Computed values

| Formula | Space group | observed | Theory | Remark | Result |
|---|---|---|---|---|---|
| tetragonal BaPdHgPb2 | P4/nmm, no. 129 | - | r²SCAN | - | net moment 0.00 μB/atom |
| hexagonal KVF3 | P6_3/mmc, no. 194 | - | GGA-PBE | - | energy of formation -2.59 eV/atom |
| orthorhombic YCo2Al5 | Immm, no. 71 | - | r²SCAN | - | volume 16.1 Å³/atom |
| rhombohedral Na2TaSbO6 | R-3, no. 148 | - | HSE | - | computed least direct gap 5.04 eV; density 6.36 g/cm³; energy above competing phases 23 meV/atom |
| monoclinic Rb2KVO4 | P2_1/m, no. 11 | - | r²SCAN | - | energy of formation -2.35 eV/atom |
| hexagonal Ra3BaO4 | P-6m2, no. 187 | - | r²SCAN | - | volume 22.6 Å³/atom |
| zircon-type EuVO4 | - | - | r²SCAN | - | energy of formation -2.98 eV/atom |
| monoclinic Li3MoCl6 | Cm, no. 8 | - | r²SCAN | - | energy of formation -1.68 eV/atom |
| orpiment (As2S3) | P21/c | density 3.46 g/cm³ (orpiment, monoclinic); As2S3 (phase not stated): cohesive energy 3.32 eV per atom (heats of formation) | r2SCAN+rVV10 | - | density 3.46 g/cm³; energy above competing phases -27 meV/atom; cohesive energy 3.24 eV/atom |
| hexagonal U2NiBe3 | P6_3/mmc, no. 194 | - | r²SCAN | the magnetic order is undecided | largest atomic moment 1.51 μB; magnetisation 0.00 T; size of the spin polarisation at Fermi level 0.0 %; lead of parallel spins over the best other order -1 meV per magnetic atom |
| Mn2FeOF5 | P-421m | - | r2SCAN+U | - | density 4.15 g/cm³ |
| orthorhombic ScCoAs | Pnma, no. 62 | - | GGA-PBE | - | net moment 0.20 μB/atom |